With HSE06 on r²SCAN geometries, we obtain for a Zn atom (bonded to 4 O; 3.15 Å from the defect) at an O vacancy holding one H (charge +1; as H on metal; the missing O was bonded to 1 In and 3 Zn; nearest metals Zn at 1.9 Å, In at 1.9 Å, Zn at 2.0 Å, Zn at 3.1 Å and Zn at 3.2 Å) in InGaZnO4 (amorphous, low density, 4.75 g/cm³) (remark: such values missed their lab check; a learned potential made the glass) a quadrupole coupling C_Q of ⁶⁷Zn of -8.4 MHz.